Computed values

At the DD-PBE0 on HSE06 geometries level, Os_{Zr} in monoclinic ZrO2 (P2_1/c) (charge -3, spin 1/2, about C1 symmetry, nucleus: Zr with 7 O at 2.10 to 2.25 Å, 2.9 Å from the atom with the most spin) (remark: this charge is never the stable one) shows an atomic spin population (Voronoi partitioning) of -0.032 electrons.
At the RPBE level, Si dangling bond with two N and one O back bonds near the Si(001)/Si4O5N2 interface (1.9 Å into the amorphous Si4O5N2 from interface 1, total charge 0, reaction: Si• + H2S → Si-SH + H) (remark: one path at one site in one model; not checked against measurements) shows an initial-state energy on the reaction path, measured from the bare neutral dangling bond and isolated H2S of 0.44 eV and a ΔE_FS vs. DB⁰ + H2S(g) of 1.18 eV.
At the DFT (r2SCAN) level, the (Al_{Hf} + Al_{Hf}) complex in m-HfO2 (net spin 0 μB at charge 0 and 1 μB at charge -1, in a metastable form at charge -1) (remark: one charge is never the lowest (negative U); the host also self-traps holes; such barriers missed their lab check, and real ones can be far lower) shows a ΔE_b for hole capture, q = -1 (classical, from potential energy curves along the configuration coordinate) of 0.24 eV.
According to r2SCAN+rVV10, Ni dopant at the coincidence-site-lattice interface between Rh(111) and two stacked graphene sheets (one solute atom per 0.81 nm², matched at 13:16 surface cells, rotated by 13.9°, graphene strained by -1.6% and -1.6%) (remark: the same calculation in r2SCAN missed its lab check; an idealized interface, with no sites tried inside the graphene; the host has moments that may be an artifact) has an effect of solute on work of separation, per solute atom, Rice-Wang (positive = cohesion-enhancing, negative = embrittling), Rh-side fracture surface carrying the solute of 0.01 eV and a change in work of separation per unit area (solute on the Rh fracture surface) of 0.00 J/m^2.